Pb₂Ta₂O₇ (100) surface (#15) by r2SCAN+rVV10 → surface energy 0.80 J/m2